formula, symmetry, functional, theoretical band gap [eV]
MgCd3S4, P3m1, WC, 1.56